First-principles data

With DFT-HSE06, we obtain for an Al atom (bonded to 1 H at 1.77 Å and 4 O at 1.81 to 1.87 Å; bonded to the added H; 5.3 Å into the amorphous Al2O3 from the other interface) at interstitial H (charge -1; 4.7 Å into the amorphous Al2O3 from the interface) in a stack of amorphous HfO2/amorphous Al2O3 heterostructure (remark: one small model of the interface) a ground-state Al partial charge from intrinsic atomic orbitals of 1.25 e.